First-principles data

BaOs4Sb12 (barium osmium antimonide) (#204); DFT (r2SCAN) (remark: metallic, and in good metals electrons carry most of the heat); Pugh's ratio B/G: 1.84; speed of longitudinal sound waves: 4.42 km s⁻¹; transverse elastic wave velocity v_t: 2.48 km s⁻¹; average sound velocity: 2.76 km s⁻¹; θ_Debye: 283 K; amorphous limit of the lattice thermal conductivity: 0.62 W/m·K
C4H14N2O6S2Zn (C2/c); r²SCAN+rVV10; energy above the convex hull: 144 meV per atom; cohesive energy: 4.03 eV/atom; theoretical density: 1.86 g/cm^3
AuPbSb (gold lead antimonide) (#186); r²SCAN+rVV10; occupation n_5d per Au atom: 9.6; barycentre of the filled part of the Au 5d band referenced to the Fermi energy: -5.09 eV; occupation n_6s per Pb atom: 1.9; barycentre of the filled part of the Pb 6s band referenced to the Fermi energy: -8.40 eV; occupation n_6p per Pb atom: 2.0; barycentre of the filled part of the Pb 6p band referenced to the Fermi energy: -3.58 eV
Y2SiAs (#63); DFT (r2SCAN) (remark: metallic, and in good metals electrons carry most of the heat); Pugh's ratio B/G: 1.49; speed of longitudinal sound waves: 5.64 km s⁻¹; transverse elastic wave velocity v_t: 3.35 km s⁻¹; average sound velocity: 3.71 km s⁻¹; θ_Debye: 386 K; amorphous limit of the lattice thermal conductivity: 0.84 W/m·K
MnGe5Cl12 (#12); r²SCAN+U+rVV10; occupation n_3d per Mn atom: 5.2; Mn 3d-band center vs. VBM (occupied states): -3.02 eV; occupation n_4s per Ge atom: 2.0; Ge 4s-band center vs. VBM (occupied states): -5.64 eV; occupation n_4p per Ge atom: 1.5; occupation n_3p per Cl atom: 5.4
intermetallic ScMg12 (#139); DFT (r2SCAN); d_NN(Mg–Mg): 2.90 angstrom; shortest Sc–Mg bond length: 3.56 angstrom
intermetallic Ni2RhPt8 (#12); DFT (r2SCAN); Ni 3d partial density of states at the Fermi level per eV per Ni atom: 1.06; Rh 4d partial density of states at the Fermi level per eV per Rh atom: 1.56; Pt 5d partial density of states at the Fermi level per eV per Pt atom: 0.91
ZnPdRh2O6 (zinc palladium rhodium oxide) (#65); DFT (r2SCAN); occupation n_3d per Zn atom: 9.9; barycentre of the filled part of the Zn 3d band referenced to the Fermi energy: -5.62 eV; occupation n_4d per Pd atom: 8.3; barycentre of the filled part of the Pd 4d band referenced to the Fermi energy: -2.92 eV; occupation n_4d per Rh atom: 7.0; barycentre of the filled part of the Rh 4d band referenced to the Fermi energy: -3.00 eV
PbSe (lead selenide) (#63); r²SCAN+rVV10; occupation n_6s per Pb atom: 1.9; Pb 6s-band center vs. VBM (occupied states): -7.28 eV; occupation n_6p per Pb atom: 1.6; occupation n_4p per Se atom: 4.6; Se 4p-band center vs. VBM (occupied states): -2.02 eV
intermetallic HfZrPd2Sn2 (#6); r²SCAN shifted to the HSE06 gap; calculated absorption onset energy minus bandgap: 0.87 eV; threshold energy for direct absorption of 10 per micrometer: 1.67 eV; absorption coefficient at 589 nm from direct transitions: 45 per μm; limiting efficiency of a 0.5-micrometre-thick solar cell based on the direct absorption spectrum: 9.2 %
Ag2PbNpI8 (silver lead neptunium iodide) (#2); r²SCAN+U; avg. Bader charge (Ag): 0.36 e; avg. Bader charge (Pb): 1.03 e; avg. Bader charge (Np): 1.93 e; avg. Bader charge (I): -0.46 e
Cs3Ca2PaTe6 (cesium calcium protactinium telluride) (#12); r²SCAN+rVV10 shifted to the HSE06 gap; refractive index at 589 nm normal to the ab plane: 2.51; RI at 589 nm (along a): 2.64; refractive index n along [010] at λ = 589 nm: 2.64